First-principles data

DFT (PBEsol) gives V2O3 (space group R-3m, rhombohedral) ((0001) biaxial strain, ε = +1.6%) a relative change in the (0001) interplanar spacing of -3.615 %.
r2SCAN meta-GGA gives Zr3Si3N8 (space group R3, rhombohedral) ((0001) biaxial strain, ε = -2.4%) a relative change in the (0001) interplanar spacing of 1.358 %.